DFT results

Ir2Ba2SO3 [No. 6]; HISS (remark: doubtful: it includes the strain energy of another functional's geometry); mixing energy relative to BaIrO2 and BaIrS2 in the Cmcm structure 86.88 meV per atom
Ba2Ir2S3O [Pm]; r²SCAN (remark: doubtful: the cell and its end members may not have kept one structure); mixing energy relative to BaIrO2 and BaIrS2 in the Cmcm structure 70.63 meV per atom